r2SCAN+rVV10 run on single-layer Al2Se3 with an α-In2Se3-type structure, fixed-lattice homogeneous switching, at the TS (remark: not checked against measurements) finished: shortest Al-Se distance (Al with 6 neighbors) = 2.42 Å, longest Al-Se distance (Al with 6 neighbors) = 3.23 Å